Simulation summary

rhombohedral scandium bismuth phosphide (Sc2BiP) (R-3m)
functional: r²SCAN
electronic density of states N(EF) with SO coupling: 0.32 per eV per atom